Simulation summary

r²SCAN+D3(BJ) run on HgIn2TeSe3 in Cm, No. 8 (remark: doubtful) finished: hole mass (harmonic mean over directions) = 0.261 m_e